V2Se3 [C2/m, No. 12]
functional: rev-vdW-DF2
density of states within about 0.2 eV of the Fermi level: 0.415 states/eV per atom